Calculated properties

DFT (r2SCAN) predicts that an O atom (bonded to 2 Ga and 1 Zn; 2.39 Å from the defect) at interstitial H (charge -1; as a hydroxyl; nearest metals Zn at 2.5 Å, In at 2.8 Å, In at 2.8 Å, Ga at 3.0 Å and Ga at 3.1 Å) in amorphous indium gallium zinc oxide with an atomic ratio of In:Ga:Zn = 4:1:1 (remark: not checked against measurements; a learned potential made the glass; it may ionize in a larger cell; metals trap two of the electrons, and in HSE06 such forms are almost never as stable as charge +1; without the cell's charged background, about 0.2 eV higher per unit of positive charge; with the core hole its sign may differ) has an O 1s binding energy shift without final-state effects, relative to the O average in the defect-free film of -0.41 eV and an initial-state contribution to the O 1s binding energy shift, referenced to the same atom with no defect present of -0.68 eV.
transition-state theory on PBE0-D3(BJ) on r2SCAN+rVV10 geometries predicts that one Kr atom in glassy SiO<sub>2</sub> (remark: not checked against measurements; a learned potential made the glass; may hold only below about 10^5 Pa; uncertain by an order of magnitude or more) has a median log10 gas permeability over 5 cells (mol·m⁻¹·s⁻¹·Pa⁻¹, dilute limit, 25 °C) of -42.1.
ωB97M-V//ωB97X-D3(BJ) predicts that the gas-phase dissociative ionization e⁻ + AlMe2(NHtBu) → AlMe2 + NHtBu⁺ (rearranged) + 2 e⁻ (remark: not checked against measurements) has a thermochemical threshold at 0 K of 9.37 eV.
PBEsol on HSE06 geometries gives W in an interstitial position in m-HfO<sub>2</sub> (charge +3, spin 1/2, about C1 symmetry) a net spin magnetization summed over all Hf sites of 0.14 electrons, a net spin magnetization summed over all O sites of 0.32 electrons and a net spin magnetization summed over all W sites of 0.54 electrons.